Calculated properties

NiSnO₃ (space group R3̄, no. 148) / HSE / strength of the strongest infrared line in HSE06 824 km/mol per formula unit / strength per volume of all the infrared lines in HSE06 56.84 km/mol per Å³ / share of the strongest infrared line in the strength of all, in HSE06 26 % / highest vibration at Γ, without the longitudinal shift, in HSE06 649 cm⁻¹